{"formula": "water-phase oxidation of Ge-H in the SiGe model cluster GeH2(SiH3)-H by H2O2 with NH3", "case": "3 further explicit waters, etchant at 1 mol/L, its parts already together, one-step oxidation", "xc": "r2SCAN-D4/SMD//B3LYP-D4", "remark": "this method missed its lab check; B3LYP-D4 and ωB97M-V disagree, so the saddle may be misplaced; ωB97M-V's barriers for Ge and SiGe are far above those from measured etch rates", "overall free-energy barrier ΔG‡ (25 °C, largest climb from the reactants or any earlier minimum) [kJ mol⁻¹]": 96.7, "log10 of the per-bond transition state theory rate in s⁻¹ at 25 °C with 1 M preformed etchant complex": -4.1}